InGaZnO4 in P2/m, Zn on In's site, Ga and Zn ordered in rows, charge +1, spin 1, on the In site with 6 O at a mean 2.19 Å, about Cs symmetry, nucleus: In with 6 O at 2.16 to 2.23 Å, 3.86 Å from the atom with the most spin, mean of 2 alike; PBEsol on HSE06 geometries (remark: the isotropic part lacks core polarization); isotropic hyperfine coupling constant a_iso for ¹¹⁵In: -17.1 MHz; ¹¹⁵In dipolar hyperfine coupling T (A∥ = A_iso + 2T): -0.17 MHz
β-Si3N4(0001) with 6.0 NH2 and 6.0 NH per nm², surface N atom (bonded to 2 H and Si, and to Hf of the adsorbate; donating an H bond to N; 0.1 Å above the adsorbate-free surface's top heavy atom; one of 2 alike) beside the adsorbed product of the step Hf-N-H* + SiH2I2 → Hf-N-SiH2I* + HI (earlier: HfCl4 binds at N-H and loses Cl as HCl, then NH3 replaces the grafted group's Cl with NH2, releasing HCl (three times)), coverage 0.67 per nm²; r²SCAN ΔSCF on r²SCAN+rVV10 geometries (remark: its lab check passed, but had no case like this; the product may have lower forms); nitrogen 1s ionisation energy referred to the adsorbate-free surface's vacuum level after calibration against a single measured line: 402.13 eV; N 1s relative binding energy (substrate line set to zero): 1.71 eV; N 1s core-level shift excluding final-state screening, relative to the same line of the substrate: 1.06 eV; final-state contribution to the N 1s core-level shift relative to the substrate peak: 0.65 eV
otherwise H-terminated Si(001)-(2×1) with rebonded SB steps, reaction PH2C(CH3)3(g) → PHC(CH3)3* + H* (dissociative adsorption) at two neighbouring rebonded atoms at a step's foot (bare Si and bare Si), 4.73 nm² cell; transition-state theory on RPBE//r²SCAN+rVV10 (remark: r2SCAN+rVV10 missed its lab check on barriers); log10 of the surface reaction rate constant in s⁻¹, starting from the adsorbed state, at 400 °C: 12.0; log10 of the surface reaction rate constant in s⁻¹, starting from the adsorbed state, at 600 °C: 12.2; log10 of the surface reaction rate constant in s⁻¹, starting from the adsorbed state, at 800 °C: 12.3; log10 of the surface reaction rate constant in s⁻¹, starting from the adsorbed state, at 1000 °C: 12.4
Al on the Zn site at the 180° domain boundary on the (21-30) plane in wurtzite ZnO, an IDB* with a kink every 2½ cells, whose step moves those kinks, charge +1, one defect per 89 Å² of wall; r²SCAN on r²SCAN+rVV10 geometries (remark: not checked against measurements; uncorrected for its images' field, which can attract the wall); energy barrier for the DW to step through the point defect, easy direction of motion: 0.648 eV; activation energy of the single wall step that crosses the defect, taken in the harder direction: 0.650 eV; maximum cumulative energy rise as the domain wall passes the defect, easier direction: 0.654 eV; highest overall energy barrier for domain-wall motion past the defect in the harder direction: 0.727 eV
amorphous indium gallium zinc oxide with an atomic ratio of In:Ga:Zn = 3:1:2, O atom (bonded to 1 In, 1 Ga and 1 Zn; 3.65 Å from the defect) at interstitial H (charge -1; as a hydroxyl; nearest metals Zn at 2.3 Å, Ga at 2.4 Å, Zn at 2.7 Å, In at 2.8 Å and Ga at 2.8 Å); r²SCAN (remark: such values missed their lab check; a learned potential made the glass; it may ionize in a larger cell; metals trap two of the electrons, and in HSE06 such forms are almost never as stable as charge +1; includes a lasting rearrangement of the glass; the sign means little, as η is near 1); ¹⁷O quadrupolar coupling constant C_Q: -3.48 MHz; asymmetry parameter η of the electric field gradient tensor: 0.96
surface reaction SiI3CH3(a) → SiI2CH3(a) + I(a) on the Si termination of hexagonal MoSi2(10-11); RPBE//rev-vdW-DF2 (remark: the surface itself rearranges); saddle-point energy with respect to the gaseous reactant: 0.89 eV
isolated As⁰–Cd⁰ atom pair, lowest electronic state found, head-on collision, by centre-of-mass energy; scalar-relativistic ωB97M-V (remark: not checked against measurements); distance of closest approach r0 at E = 1 eV: 2.139 angstrom; distance of closest approach r0 at E = 3 eV: 1.918 angstrom; distance of closest approach r0 at E = 10 eV: 1.656 angstrom; distance of closest approach r0 at E = 30 eV: 1.399 angstrom; distance of closest approach r0 at E = 100 eV: 1.125 angstrom; distance of closest approach r0 at E = 300 eV: 0.894 angstrom
aqueous reaction in which the ClO⁻ anion oxidizes the silicon–germanium bond of the SiGe model cluster Si(GeH3)(OH)2-GeH3, 3 further explicit waters, etchant at 1 mol/L, multistep oxidation; r²SCAN-D4/SMD//B3LYP-D4 (remark: this method missed its lab check; ωB97M-V's barriers for Ge and SiGe are far above those from measured etch rates); ΔG‡(25 °C, largest rise from reactants or any earlier minimum): 37.3 kJ/mol; log10 of the Eyring rate constant per bond (s⁻¹) at 25 °C and 1 M etchant: 6.3
Al self-diffusion in bulk fcc Al; GGA-PBEsol (remark: the same calculation in r2SCAN missed its lab check); migration barrier of the Al vacancy: 0.63 eV; migration barrier of the Al self-interstitial: 0.11 eV
gas-phase reaction AlH2Cl → AlH2 + Cl; PBE0-D3(BJ); Al-Cl bond length to the leaving ligand in the reactant: 2.097 angstrom; cumulative Wiberg-Mayer bond order of the leaving ligand to the remaining fragment: 0.97; k_rel (relaxed force constant) of the bond undergoing dissociation: 255 N/m; sum of Bader atomic charges over the leaving ligand in the reactant: -0.83 e; De to unrelaxed fragments: 501 kJ/mol
bare Mo(110) slab, reaction MoO2Br2 → MoOBr2* + O*, 1.12 nm² cell; r²SCAN+rVV10 (remark: this method missed its lab check on barriers; a higher saddle may lie on the way; a structure isn't fully relaxed; an unconfirmed saddle; the adsorbed molecule has a nearly broken bond); activation energy from the adsorbed state: 0.09 eV
surface reaction CoH(PF2)_ads → Co(PF2)_ads + H_ads on CoAl(110), Al/Co termination; rev-vdW-DF2 (remark: this method missed its lab check); activation energy from the adsorbed reactant: 0.15 eV
a-Al2O3 (7.2 OH/nm²), reaction Mo(CO)6 → Mo(CO)5* + CO at a full inhibitor layer of ethanethiol (bound by EtSH + OH* → C2H5S* + H2O; 4.5 per nm²), less one molecule per cell,, 1.11 nm² cell, gas at 10 Pa; transition-state theory on HSE06-D3(BJ)//r²SCAN+rVV10 (remark: not checked against measurements; one patch of a glass that a learned potential made; the slab has a lower form; with estimated vibrations); log10 of the forward rate constant from the adsorbed state (s⁻¹) at 250 °C: -0.4
H loss from Ta(NH)I2* to give TaNI2* and H* on the N-terminated (10-11) facet of epsilon-TaN; optB88-vdW//rev-vdW-DF2 (remark: this method puts whole depositions too far uphill); reaction energy relative to isolated adsorbed species, without coadsorbate interactions: -0.67 eV
oxidative addition reaction Ru(CH2CHCHCH2)(CO)2 + Si2H6 → Ru(CH2CHCHCH2)(SiH3)2(CO)2 in the gas phase; transition-state theory with Eckart tunneling on r²SCAN-D4//ωB97X-D3(BJ) (remark: the same calculation in ωB97M-V missed its lab check on rates; overstated, as the saddle lies below the reactants; may be far slower at low pressure); log₁₀ of the rate coefficient in cm³ molecule⁻¹ s⁻¹ at 100 °C in the high-pressure limit: -12.0; log₁₀ of the rate coefficient in cm³ molecule⁻¹ s⁻¹ at 200 °C in the high-pressure limit: -12.7; log₁₀ of the rate coefficient in cm³ molecule⁻¹ s⁻¹ at 300 °C in the high-pressure limit: -13.1; log₁₀ of the rate coefficient in cm³ molecule⁻¹ s⁻¹ at 400 °C in the high-pressure limit: -13.4
Li2 Pt1 Sb1 in F-43m, No. 216; r²SCAN + Boltzmann transport with electron-phonon scattering (remark: this method missed its lab check); electron-phonon resistivity ρe-ph at T = 295 K: 16.5 μΩ·cm; carrier mean free path of the electrons at 295 K, as the ρλ product over the electron-phonon resistivity: 7.05 nm